DFT results

Formula	Symmetry	Case	Method	Result
monoclinic Mg<sub>4</sub>Co (001) surface	No. 15	15.6 Å thick layer	rMS-RPBEl	electronic density of states near the Fermi level (within about 0.2 eV) 0.475 states/eV per atom; spin polarization near E<sub>F</sub> -18.58 %; maximum atom-resolved spin moment 1.261 Bohr magnetons
tetragonal ZrMnFeP<sub>2</sub>	No. 119	Sc atom occupying a Zr lattice site (ScZr), substitution level 1/5	HSE06	substitutional energy -0.2 eV
monoclinic InGa<sub>5</sub>N<sub>5</sub>As	No. 8	neutral N vacancy (VN) (site 1 of 5), supercell size: 36 atoms	HSE06	electronic density of states near the Fermi level (within about 0.4 eV) 0.086 states/eV per atom
monoclinic Ba<sub>3</sub>In<sub>2</sub>As<sub>4</sub> (010) surface	No. 12	8.8 Å thick layer	PBEsol	surface energy σ 0.6 J m⁻²
TaCrGaC	P-3m1	Si substituting for C (next to 6 Cr), 1 in 8	PBEsol	electronic density of states near the Fermi level (within about 0.4 eV) 0.642 states/eV per atom; spin polarization near E<sub>F</sub> 0.94 %; net spin magnetization integrated over the cell 0.371 Bohr magnetons; maximum atom-resolved spin moment 0.178 Bohr magnetons
orthorhombic SnSi<sub>4</sub>C<sub>2</sub>Ge<sub>3</sub> (100) surface	No. 44	7.0 Å thick layer	GAM	calculated bandgap 0.3 eV
monoclinic Mo<sub>3</sub>WSeS<sub>7</sub>	No. 8	-	r²SCAN+D3(BJ)	density 5.879 g cm⁻³; mean nearest-neighbour distance 2.409 angstrom; unit-cell parameter a 25.54 angstrom; cell length b 3.185 angstrom; c 5.514 angstrom; lattice parameter β (conventional cell) 102.5 deg
Cd8SeSTe6	Pm	-	TPSSh	calculated bandgap 1.1 eV